DFT results

Mg1 O2 Sn1 in No. 40 by r2SCAN+rVV10 => theoretical band gap 2.43 eV
Al4 Co1 Cu5 in No. 12 by BEEF-vdW => theoretical band gap 0.00 eV
La3NPSb in P21/m, (001) surface, 9.2 Å film by AM05 => theoretical band gap 0.00 eV
Bi3 Sb1 Se6 in No. 11, (010) surface, 4.1 Å thick film by HSE12s => theoretical band gap 2.12 eV